Calculated properties

HSE gives an arsenic atom occupying an aluminum lattice site in 2H-AlN (charge state -1, 1 unpaired electron) (remark: from a small supercell, whose images affect the defect strongly) a distance from As to N (the 2 nearest N) of 1.94 Å, a stretching force constant between As and N (the 2 nearest N) of 9.9 eV/Å², a distance from As to N (the 3rd nearest N) of 2.46 Å, a stretching force constant between As and N (the 3rd nearest N) of 2.6 eV/Å², a distance from As to N (the 4th nearest N) of 2.57 Å and a stretching force constant between As and N (the 4th nearest N) of 0.9 eV/Å².